{"compound": "gallium vacancy in the vicinity of the interface between a pseudomorphic Al0.5Ga0.5N layer and GaN(0001)", "system": "4.1 Å into the Al0.5Ga0.5N from interface 1, the Ga face, (0001), of GaN against Al0.5Ga0.5N, at a site bonded to 4 N", "method": "HSE06", "remark": "one site in one model; shallow levels aren't counted; the defect moves or rebonds away from this site", "stable charge with the Fermi level at the VBM of GaN [e]": 4, "stable charge with the Fermi level at the CBM of GaN [e]": -3}